SnGe₂O₆ (space group #136), temperature: 1600 / PET-MAD / mean linear thermal expansion from 300 K to 1600 K in dynamics under a universal potential: 9.4 10⁻⁶/K / largest less least expansion among the cell's axes, from 300 K to 1600 K, in dynamics under a universal potential: 5.4 10⁻⁶/K